Computed values

We ran HSE06 on r2SCAN geometries on an O atom (neighbours Ga at 1.85 Å (which has 4 O), Zn at 1.92 Å (4 O), In at 2.09 Å (4 O); 2.61 Å from the defect) at an O vacancy (charge +1; the missing O was bonded to 2 In and 2 Zn; nearest metals Zn at 1.9 Å, In at 2.2 Å, In at 2.3 Å, Zn at 2.5 Å and Zn at 3.2 Å) in InGaZnO₄ (amorphous, quench rate = 270 K/ps) (remark: a learned potential made the glass; this form is never the stable one in HSE06) and found that its s contribution to the local spin moment in the PAW sphere is 0.010 electrons and its α minus β p-electron population in the atom's PAW sphere is 0.036 electrons.